Calculated properties

Calculations on neutral antisite Nb on the Mn sublattice in ZrNbMn4 in F-43m (24-atom cell, from the pure elements) with DFT-PBEsol yield a defect formation energy of 0.86 eV.
With optB88-vdW, we obtain for neutral antisite Ge on the Mg sublattice in MgLaRu2Ge2 in P4mm (24-atom cell, from the pure elements) (remark: doubtful: it includes the strain energy of another functional's geometry) a defect formation energy of 0.86 eV.
Calculations on neutral antisite Ge on the Sc sublattice (next to 3 As and 3 Te) in Sc6GeAs2Te3 in P-1 (36-atom cell, from the pure elements) with MACE-MPA-0 (machine-learned potential) yield a defect formation energy of 2.74 eV.
Calculations on neutral antisite Cu on the Au sublattice in Au4Cu3In in C2/m (32-atom cell, from the pure elements) with PET-OMAD-S (machine-learned potential) yield a defect formation energy of 0.22 eV.
With AM05, we obtain for a neutral missing Mg atom (next to 10 Mg and 2 Y) in Mg14YSn in P-6m2 (32-atom cell, from the pure elements) (remark: doubtful: it includes the strain energy of another functional's geometry) a defect formation energy of 1.33 eV.
With DFT-r2SCAN, we obtain for a neutral missing Cu atom (site 2 of 4) in AgCu8In3 in P3m1 (36-atom cell, from the pure elements) a defect formation energy of 0.59 eV.
Calculations on a neutral missing Ag atom in AgZnIn in P3m1 (27-atom cell, from the pure elements) with SevenNet-l3i5 (machine-learned potential) yield a defect formation energy of 0.36 eV.
With vdW-DF2, we obtain for a neutral Fe vacancy in HfFe2B2 in I4/mmm (40-atom cell, from the pure elements) (remark: doubtful: it includes the strain energy of another functional's geometry) a defect formation energy of 1.20 eV.
With PET-OMAD-S (machine-learned potential), we obtain for a neutral Ag vacancy (next to 2 Ag, 2 Au and 8 Pd) in Pd4Au2Ag in P1 (28-atom cell, from the pure elements) a defect formation energy of 1.52 eV.
With r2SCAN+rVV10, we obtain for a neutral native Ta interstitial in HfZrTaS6 in P312 (27-atom cell, from the pure elements) (remark: doubtful: it includes the strain energy of another functional's geometry) a defect formation energy of -0.39 eV.
Calculations on neutral antisite Hf on the Ti sublattice (next to 3 C and 3 N) in HfTi3C2N2 in R-3m (32-atom cell, from the pure elements) with DFT-PBEsol yield a defect formation energy of 0.15 eV.
With DFT-HSE06, we obtain for a neutral missing Ti atom in Ba2LaTi2O7 in I4/mmm (24-atom cell, from the pure elements) (remark: doubtful: it includes the strain energy of another functional's geometry) a defect formation energy of 10.37 eV.
With r2SCAN+rVV10, we obtain for a neutral missing Ru atom (next to 8 Al, 2 Co and 4 Ru) in NbRu3Co2Al4 in P4mm (40-atom cell, from the pure elements) a defect formation energy of 1.81 eV.
Calculations on a neutral missing P atom (next to 3 Al and 1 Ga) in InGa2Al3P6 in P3m1 (48-atom cell, from the pure elements) with r2SCAN+rVV10 yield a defect formation energy of 4.36 eV.
Calculations on a neutral missing Y atom in LaYSeS in R3m (28-atom cell, from the pure elements) with DFT-HSE06 (remark: doubtful: it includes the strain energy of another functional's geometry) yield a defect formation energy of 1.76 eV.
With vdW-DF-cx, we obtain for neutral antisite Ga on the Ta sublattice (3-fold site) in Ta5GaB2 in Fmmm (32-atom cell, from the pure elements) (remark: doubtful: it includes the strain energy of another functional's geometry) a defect formation energy of 2.30 eV.